formula	symmetry	functional	remark	formation enthalpy [eV atom⁻¹]
NaCu3S2	P-3m1	LDA	doubtful: it relaxed to a cell whose proportions differ from the given one's by over 8%	-0.3
At2Pb	No. 186	r²SCAN+SOC	doubtful: it includes the strain energy of another functional's geometry	-0.5
Ti4Al3Ag	I4/mmm	HSE	-	-0.3
HgSn2Te4Zn	No. 12	LDA	-	-0.2